{"compound": "In_As close to the HfO2–InAs(001) interface, InAs In-terminated", "system": "1.1 Å into the InAs from interface 2, the lower cation-terminated (001) face of InAs against HfO2, at a site bonded to 4 In", "method": "HISS", "remark": "one site in one model; shallow levels aren't counted; includes a wider rearrangement of the stack", "stable charge with the Fermi level at the VBM of InAs [e]": 4, "stable charge with the Fermi level at the CBM of InAs [e]": 0.00}